DFT results

We ran r²SCAN on zincblende barium monosulfide and found that its formation energy per atom is -2.1 eV/atom. Experiment gives BaS (NaCl type, Fm-3m) a formation enthalpy of -443.5 kJ/mol, or -2.298 eV/atom (298 K).
We ran PBE on BaCo₂CO (Fmmm) and found that its formation energy per atom is -0.5 eV/atom.
When LiGaCl₄ (lithium tetrachlorogallate) (C2/m) is calculated with PBE+D3(BJ), the formation energy per atom is -1.4 eV/atom.
When ZnGeN₂ (zinc germanium dinitride) (R3m) is calculated with LDA, the formation energy per atom is -0.3 eV/atom.
When SiSn₂GeO₈ (Cmm2) is calculated with r²SCAN, the formation energy per atom is -2.1 eV/atom.
When TaNbSb2O10 (Pm) is calculated with vdW-DF-C09 (remark: doubtful: it includes the strain energy of another functional's geometry), the formation energy per atom is -2.0 eV/atom.
We ran r2SCAN+rVV10 on ReMoSe₄ (P3̄m1) (remark: doubtful: it includes the strain energy of another functional's geometry) and found that its formation energy per atom is -0.4 eV/atom.
We ran revPBE on Ba₂BiTaO₆ (P4/mmm) (remark: doubtful: it includes the strain energy of another functional's geometry) and found that its formation energy per atom is -2.2 eV/atom.
We ran WC on Lu2GaAlO6 (Cm) (remark: doubtful: it includes the strain energy of another functional's geometry) and found that its formation energy per atom is -2.9 eV/atom.
When Ca2TiSbO6 (P4/mmm) is calculated with SevenNet-0 (machine-learned potential), the formation energy per atom is -2.5 eV/atom.
We ran PBEsol on Ag₂MnSi (Fm3̄m) and found that its formation energy per atom is 0.3 eV/atom.
When Sr₂NbZrO₆ (P4/mmm) is calculated with MACE-MPA-0 (machine-learned potential), the formation energy per atom is -3.1 eV/atom.